BeAg2SiS4 in I-4; r2SCAN shifted to the HSE06 gap; static index of refraction (electronic only): 2.38; electronic contribution to the dielectric constant: 5.68; n at 589 nm: 2.49; Δn(λ → ∞): 0.078; birefringence Δn at 589 nm: 0.087; Abbe number (νd): 18
SnGa2MgAs4 in I-42m; GW (G0W0 from r2SCAN); calculated minimum vertical gap between the valence and conduction bands: 1.30 eV; renormalisation factor Z at the valence-band maximum: 0.76; quasiparticle residue at the bottom of the conduction band: 0.78; calculated band gap including spin-orbit coupling: 1.20 eV; calculated lowest direct bandgap including spin-orbit interaction: 1.20 eV